Calculated properties

ordered MoS₁.₅Se₀.₅, isolated sheet, under an in-plane biaxial strain of +1% by PBE → calculated direct gap Eg,dir 1.502 eV
monoclinic InGaO₃ by GLLB-SC → calculated direct gap Eg,dir 3.957 eV; vs measured: band gap = 3.3 eV (β-Ga2O3 type, approximate)
4H-SnS2 (space group P63mc) by r2SCAN+D3(BJ) → calculated direct gap Eg,dir 1.882 eV; vs measured: SnS2 (CdI2 type (C6), P-3m1): smallest direct gap = 2.88 eV (direct transition, optical absorption)
Ta₂VNbO₁₀ (space group Amm2, no. 38), external pressure of 20 GPa by MS2 → calculated direct gap Eg,dir 2.057 eV
GeTiO₄ (space group I4₁md, no. 109) by PBE → calculated direct gap Eg,dir 1.353 eV
Ca3SnI8 (space group P3m1), +1% biaxial strain in the (0001) plane by HSE06@PBE → calculated direct gap Eg,dir 2.821 eV
orthorhombic ZnGeN₂, +2% biaxial (001) strain at constant perpendicular cell length by HSE06@PBE → calculated direct gap Eg,dir 2.736 eV; vs measured: unstrained ZnGeN2 (orthorhombic, Pna21): band gap = 3.3 eV
zinc-blende MgSe (space group F4̄3m, no. 216) by PBE+D4 → calculated direct gap Eg,dir 2.386 eV; vs measured: band gap = 4.05 eV (zinc blende, 300 K)
SrAl₂SnO₆ (space group R32, no. 155) by PBE → calculated direct gap Eg,dir 0.688 eV
ordered Si₀.₅Ge₀.₅ (space group R3̄m, no. 166), under uniaxial strain of +2% in the [112̄0] direction by mBJ → calculated direct gap Eg,dir 0.876 eV
Tl₃AsSe₃ (space group R3m, no. 160) by revPBE → calculated direct gap Eg,dir 1.275 eV; vs measured: band gap = 1.3 eV
ordered Si₂.₅Ge₀.₅N₄ (space group Pm, no. 6), (001) in-plane biaxial strain of +3% by PBE0@PBE → calculated direct gap Eg,dir 5.957 eV